DFT results

| crystal | space group | functional | density of states within about 0.2 eV of the Fermi level [states/eV per atom] |
|---|---|---|---|
| rhombohedral Ti₂W₃ | #166 | AM05 | 1.135 |